We ran PBEsol ΔSCF on r²SCAN+rVV10 geometries on a C atom (bonded to 3 H and In; one of 3 alike) of intact adsorbed InMe3 on hydroxylated MgO(111), with 13.1 bridging OH per nm² (coverage 1.09 per nm²) (remark: its lab check passed, but had no case like this) and found that its binding energy E_b of the carbon 1s level with respect to the vacuum level of the surface without adsorbates (calibrated to one measured line) is 287.00 eV.
We ran ωB97X-D3(BJ) on the gas-phase reaction of NiCl2 with (CH3)3CNH2 giving Ni((CH3)3CNH)Cl and HCl and found that its d(Ni-Cl) for the reacting bond of reactant 1 is 2.07 angstrom, its Ni-Cl Mayer BO (reacting bond, reactant 1) is 1.15, its Hirshfeld atomic charge on nickel in reactant 1 is 0.41 e, its H–N bond length (reacting bond, second reactant) is 1.02 angstrom and its Mayer bond order of the second reactant's reacting hydrogen–nitrogen bond is 0.99.
We ran r²SCAN on r²SCAN+rVV10 geometries on V-doped 2H-MoTe2 (P63/mmc, 12.5% of Mo sites substituted, 1.6×10²¹ cm⁻³) (bulk layered crystal, periodic array of neutral dopants, at the undoped r2SCAN+rVV10 lattice, no spin-orbit coupling) (remark: not checked against measurements; one dopant per cell can't show mixed charge states) and found that its ratio of free-hole concentration to dopant concentration is 1.
When the reaction Mo(cyclo[CCHCHCHCH])* → Mo* + cyclo[CCHCHCHCH]* on Mo/Si-terminated tetragonal MoSi2(110) is calculated with optB88-vdW//rev-vdW-DF2 (remark: the same calculation in rev-vdW-DF2 missed its lab check; DFT didn't follow the whole path), the activation barrier relative to the adsorbed reactant is 1.92 eV.